{"formula": "PbGe8Si3", "sg": "P3m1, no. 156", "case": "under +1.5% shear between [1-100] and [11-20]", "xc": "r2SCAN", "strain energy [meV per atom]": 0.694, "shear stress component [GPa]": 0.722}
{"formula": "Ga2SbS4", "sg": "I4/m, no. 87", "case": "biaxially strained by +1.6% in the (001) plane", "xc": "r2SCAN", "strain energy [meV per atom]": 1.690, "average in-plane stress (tensile positive) [GPa]": 0.595}
{"formula": "SnPb2SSe2", "sg": "P-3m1, no. 164", "case": "biaxially strained by +1% in the (10-10) plane", "xc": "r2SCAN", "strain energy [meV per atom]": 1.524, "average in-plane stress (tensile positive) [GPa]": 0.871}
{"formula": "scheelite strontium tungstate", "case": "uniaxially strained by -0.8% along [110]", "xc": "PBEsol", "strain energy [meV per atom]": 0.291, "uniaxial stress σ (positive in tension) [GPa]": -0.805}
{"formula": "InSbS4", "sg": "P2/m, no. 10", "case": "uniaxially strained by -1% along [010]", "xc": "optPBE-vdW", "strain energy [meV per atom]": 0.779, "uniaxial stress σ (positive in tension) [GPa]": -0.992}
{"formula": "wurtzite ZnTe", "sg": "P63mc", "case": "+1.5% uniaxial strain along [11-20], other dimensions held", "xc": "Stillinger-Weber (force field)", "strain energy [meV per atom]": 1.602, "uniaxial stress σ (positive in tension) [GPa]": 1.226}
{"formula": "ZnAl4As4S", "sg": "R3m", "case": "+2.4% biaxial strain in the (0001) plane", "xc": "r²SCAN+D3(BJ)-ATM", "strain energy [meV per atom]": 12.91, "average in-plane stress (tensile positive) [GPa]": 3.770}
{"formula": "CdK2Br2Cl2", "sg": "C2/m, no. 12", "case": "biaxially strained by -0.75% in the (001) plane", "xc": "PBEsol", "strain energy [meV per atom]": 0.241, "average in-plane stress (tensile positive) [GPa]": -0.174}
{"formula": "In2BiSbTe6", "sg": "Cm, no. 8", "case": "under +2.25% shear between [100] and [010]", "xc": "rVV10", "strain energy [meV per atom]": 0.354, "shear stress component [GPa]": 0.156}
{"formula": "tetragonal yttrium niobate", "sg": "I41/a, no. 88", "case": "uniaxially strained by +0.75% along [001]", "xc": "r²SCAN+D3(BJ)", "strain energy [meV per atom]": 0.420, "uniaxial stress σ (positive in tension) [GPa]": 1.457}
{"formula": "Al2GeS", "sg": "I-42d, no. 122", "case": "biaxially strained by -1.5% in the (110) plane", "xc": "LDA", "strain energy [meV per atom]": 4.380, "average in-plane stress (tensile positive) [GPa]": -2.232}
{"formula": "Hg3Cd2STe4", "sg": "Cm, no. 8", "case": "[010] axis strained by -2.4%, remaining dimensions unchanged", "xc": "r2SCAN", "strain energy [meV per atom]": 4.031, "uniaxial stress σ (positive in tension) [GPa]": -1.639}
{"formula": "SrCaO2", "sg": "R-3m", "case": "-4.5% biaxial strain in the (11-20) plane", "xc": "PBEsol", "strain energy [meV per atom]": 45.23, "average in-plane stress (tensile positive) [GPa]": -10.98}
{"formula": "intermetallic MgLaCu2", "sg": "Fm-3m, no. 225", "case": "+3.6% equibiaxial strain in (111), other strain components zero", "xc": "HSE06", "remark": "doubtful", "strain energy [meV per atom]": 16.39}
{"formula": "GeSiC2", "sg": "P-6m2, no. 187", "case": "uniaxially strained by +0.5% along [11-20]", "xc": "r²SCAN+D3(BJ)", "strain energy [meV per atom]": 0.483, "uniaxial stress σ (positive in tension) [GPa]": 2.178}
{"formula": "francium rubidium silver telluride FrRbAg2Te2", "sg": "P-3m1, no. 164", "case": "under +3.38% shear between [11-20] and [1-100]", "xc": "PET-MAD-S 1.6 (machine-learned potential)", "strain energy [meV per atom]": 1.818, "shear stress component [GPa]": 0.472}
{"formula": "Ag3PS4 (silver tetrathiophosphate)", "sg": "Pmn21, no. 31", "case": "biaxially strained by -0.5% in the (100) plane", "xc": "r²SCAN+D4", "strain energy [meV per atom]": 0.262, "average in-plane stress (tensile positive) [GPa]": -0.405}
{"formula": "CaSr3S4", "sg": "P4/mmm", "case": "+3% biaxial strain in the (100) plane, other dimensions held", "xc": "CHGNet 0.3.0 (machine-learned potential)", "strain energy [meV per atom]": 13.45, "average in-plane stress (tensile positive) [GPa]": 2.505}
{"formula": "AuAlS2", "sg": "R-3m", "case": "-1% biaxial strain in the (0001) plane", "xc": "PET-MAD-S 1.6 (machine-learned potential)", "strain energy [meV per atom]": 1.670, "average in-plane stress (tensile positive) [GPa]": -1.430}
{"formula": "alpha-lithia", "case": "under +2.25% shear between [001] and [110]", "xc": "PBEsol", "strain energy [meV per atom]": 0.741, "shear stress component [GPa]": 1.318}
{"formula": "rhombohedral graphite (carbon)", "sg": "R-3m, no. 166", "case": "uniaxially strained by +2% along [11-20]", "xc": "SCAN+rVV10", "strain energy [meV per atom]": 11.13, "uniaxial stress σ (positive in tension) [GPa]": 20.53}
{"formula": "intermetallic MgRh5", "sg": "P-62m, no. 189", "case": "biaxially strained by +2% in the (0001) plane", "xc": "MACE-MPA-0 (machine-learned potential)", "strain energy [meV per atom]": 12.46, "average in-plane stress (tensile positive) [GPa]": 6.573}
{"formula": "rhombohedral barium titanium oxide", "case": "[11-20] axis strained by +2.25%, remaining dimensions unchanged", "xc": "r2SCAN", "strain energy [meV per atom]": 4.994, "uniaxial stress σ (positive in tension) [GPa]": 5.235}
{"formula": "zinc metagermanate ilmenite", "case": "biaxially strained by +2.4% in the (0001) plane", "xc": "PBEsol", "strain energy [meV per atom]": 15.10, "average in-plane stress (tensile positive) [GPa]": 9.905}
{"formula": "WP2", "sg": "C2/m", "case": "+1.5% uniaxial strain along [100]", "xc": "PET-MAD-S 1.6 (machine-learned potential)", "strain energy [meV per atom]": 2.700, "uniaxial stress σ (positive in tension) [GPa]": 3.850}
{"formula": "PtAu5", "sg": "Cmmm", "case": "-3.6% biaxial strain in the (100) plane, other dimensions held", "xc": "SevenNet-l3i5 (machine-learned potential)", "strain energy [meV per atom]": 52.23, "average in-plane stress (tensile positive) [GPa]": -14.72}
{"formula": "layered lithium cobaltate", "sg": "R-3m, no. 166", "case": "uniaxially strained by +3.6% along [1-100]", "xc": "PBEsol+U", "strain energy [meV per atom]": 10.07, "uniaxial stress σ (positive in tension) [GPa]": 11.78}
{"formula": "rock-salt calcia", "sg": "Fm-3m, no. 225", "case": "biaxially strained by -1% in the (110) plane", "xc": "LDA", "strain energy [meV per atom]": 2.218, "average in-plane stress (tensile positive) [GPa]": -2.743}
{"formula": "magnesium mercury zinc telluride MgHg2Zn3Te6", "sg": "P3m1, no. 156", "case": "uniaxially strained by -1.2% along [0001]", "xc": "vdW-DF3-opt1", "strain energy [meV per atom]": 1.081, "uniaxial stress σ (positive in tension) [GPa]": -0.807}
{"formula": "CsNO3 (cesium nitrate)", "sg": "Pmmn, no. 59", "case": "biaxially strained by +2% in the (100) plane", "xc": "PBEsol", "strain energy [meV per atom]": 1.834, "average in-plane stress (tensile positive) [GPa]": 0.790}
{"formula": "WGe", "sg": "P213", "case": "-4.5% uniaxial strain along [111], other dimensions held", "xc": "SevenNet-l3i5 (machine-learned potential)", "strain energy [meV per atom]": 28.71, "uniaxial stress σ (positive in tension) [GPa]": -14.09}
{"formula": "V2Ni2PtPd", "sg": "Pmm2", "case": "-0.5% biaxial strain in the (100) plane", "xc": "CHGNet 0.3.0 (machine-learned potential)", "strain energy [meV per atom]": 0.421, "average in-plane stress (tensile positive) [GPa]": -0.999}